Calculated properties

## tetragonal CaPdRhP2 (#119), on the lattice of CaPdNiP2
DFT (PBEsol) results
c-axis resistivity–mean free path product: 10.26 10⁻¹⁶ Ω m²

## trigonal BaLaCd2Sn2 (#164), on the lattice of BaLaAu2Sn2
DFT (PBEsol) results
c-axis resistivity–mean free path product: 99.65 10⁻¹⁶ Ω m²